Calculated properties

- (110) CaLaAgTe3 surface (P21/m), thickness t = 7.7 Å: HSE12s electron affinity 3.2 eV
- TaW4 (I4/m): PBEsol density of states within about 0.2 eV of the Fermi level 0.369 states/eV per atom
- Sn3PtS6Se2 (P3m1), neutral Pt on the S site (site 2 of 6), 36-site supercell, all Δμ = 0 relative to the elemental phases: rVV10 formation energy 1.1 eV
- BaMgAu2, (11-20)-oriented film, around 14 Å in thickness, indices relative to the ordered structure's axes: HSE06 computed band gap 0.0 eV
- Se18S8I (P1), distant pair: r2SCAN+D3(BJ) (remark: doubtful) interaction energy of the pair (negative for attraction) -0.250 eV
- half-Heusler TiPtGe (F-43m): PBEsol+DMFT largest lasting moment of a d shell in the paramagnet 0.030 μB, largest instantaneous moment of a d shell 1.573 μB
- ZnS (P3m1), substitutional Ge impurity at the Zn site (site 1 of 8), 1/24 substitution: PBEsol substitution energy 2.3 eV
- Ca2Ni2GaC (Immm), neutral vacant C site, simulation box of 24 atoms: HISS density of states within about 0.4 eV of the Fermi level 0.332 states/eV per atom